BaGeO₃ (P2₁2₁2₁)
functional: r²SCAN
cell length a: 4.625 Å
b-axis lattice constant: 5.735 Å
c-axis lattice parameter: 12.88 Å
ρ: 5.018 g/cm^3
average nearest-neighbor distance ⟨dNN⟩: 1.923 Å
minimum nearest-neighbour distance: 1.720 Å
lab value: BaGeO3 (hexagonal): density = 4.73 g/cm³